amorphous 56.2Al₂O₃–43.8HfO₂ (mol%) | r2SCAN with HSE06's shift (remark: a learned potential made the glass) | computed Tauc gap: 5.774 eV | refractive index n at λ = 633 nm: 1.823
amorphous 77SiO₂-23GeO₂ (mol%) | r2SCAN with HSE06's shift (remark: a learned potential made the glass) | computed Tauc gap: 5.857 eV | refractive index n at λ = 633 nm: 1.499
amorphous 69.3HfO₂–30.7Ta₂O₅ (mol%) | r2SCAN with HSE06's shift (remark: a learned potential made the glass) | computed Tauc gap: 4.766 eV | refractive index n at λ = 633 nm: 2.131
a-Sb₃₉Ge₂₅Te₃₆ | r2SCAN with HSE06's shift (remark: a learned potential made the glass; this method failed a lab check: Tauc gap, between like materials) | computed Tauc gap: 0.355 eV